ScNiRhSi3 in I4/mmm | r2SCAN | C11 276 GPa | C12 76.0 GPa | C13 108 GPa | C33 313 GPa | C44 83.9 GPa | C66 95.9 GPa
La2SeS2 in P-3m1 | r2SCAN+rVV10 | m*_DOS (electrons) 1.2 m_0 | effective density of states in the conduction band at 300 K 3.3e+19 cm^-3 | energy offset of the second conduction band from the first 0.62 eV | effective mass (holes) 0.64 m_0 | mh* (DOS) 0.60 m_0 | 300 K effective density of valence-band states NV 1.2e+19 cm^-3
FrLiAm2O4 in Cmcm | r2SCAN | ΔHf -2.59 eV per atom
Sr2HgO2I2 in C2/m | r2SCAN+rVV10 | atomic volume 25.8 A^3/atom
Eu2SeAt2 in R-3m | HSE06 | computed smallest valence-to-conduction band separation at the same k-point 1.92 eV
Li6Sr3Nb2O11 in Pmma | r2SCAN | mean Bader charge on lithium atoms 0.89 e | mean Bader charge on strontium atoms 1.59 e | mean Bader charge on niobium atoms 2.79 e | mean Bader charge on oxygen atoms -1.43 e
SrCo3O(PO4)3 in P21/m | r2SCAN+U | Vzz(Sr) -4.28 ×10²¹ V/m² | EFG asymmetry (Sr) 0.62 | size of the Sr NMR quadrupolar coupling CQ 31.6 MHz | highest NQR transition frequency for Sr 5.09 MHz
TiV2Rh9 in P4/mmm | r2SCAN | Vzz(Ti) 0.19 ×10²¹ V/m² | EFG asymmetry (Ti) 0.00 | size of the Ti NMR quadrupolar coupling CQ 1.13 MHz | highest NQR transition frequency for Ti 0.242 MHz | Vzz(V) 0.00 ×10²¹ V/m²